crystal  space group  system  functional  remark  result  experiment
Fe3GaO6  R3  -1% biaxial strain in the (0001) plane  LDA  -  largest single-site spin moment (m_max) 3.600 μB  -
O2V  Pnma  shear strain of +5.4% between the [100] and [001] directions  PBEsol  -  largest single-site spin moment (m_max) 1.030 μB; strain energy Es 4.026 meV/atom; shear stress 1.544 GPa  -
cubic perovskite KNiF3  Pm-3m  -  HSE06  -  largest single-site spin moment (m_max) 1.772 μB  ordered moment = 1.9 μB (perovskite, for Ni, neutron diffraction)
Al3Co2FeO8  R-3m  -  PBE+U  -  largest single-site spin moment (m_max) 4.260 μB  -
rhombohedral F3Ni  R-3c  -  r2SCAN  -  largest single-site spin moment (m_max) 0.957 μB  -
MnNiTe4Zn2  Pmm2  biaxially strained by -1% in the (001) plane  PBEsol  doubtful  largest single-site spin moment (m_max) 3.900 μB  -
H3KTi  Pm-3m  -  r2SCAN  not the ground state  largest single-site spin moment (m_max) 1.466 μB  -
PtSe2Te2V  Pm  -  LDA  -  largest single-site spin moment (m_max) 0.889 μB  -
LuMn3O9Sc2  P6_3cm  -  PBE+U  -  largest single-site spin moment (m_max) 3.820 μB  -
Co2KO3  R-3m  -  PBE+U  -  largest single-site spin moment (m_max) 1.340 μB  -
BaNi8P4  I4/m  -  PBE  -  largest single-site spin moment (m_max) 0.000 μB  -
F9K5Mn  Pmc2_1  -  r2SCAN  -  largest single-site spin moment (m_max) 2.840 μB  -